DFT results

Task: estimate the r2SCAN meta-GGA result for interstitial N in TiAl [P4/mmm] (most stable site, N next to 2 Al and 4 Ti) (remark: run without spin, though r2SCAN would give the crystal moments).
Answer: lowest of the three local vibrational mode energies of N (host atoms fixed) 54 meV, ħω_2 of N in the frozen host (ω$_{1}$ ≤ ω$_{2}$ ≤ ω$_{3}$) 70 meV and highest vibrational mode energy ħω of N (host atoms fixed) 70 meV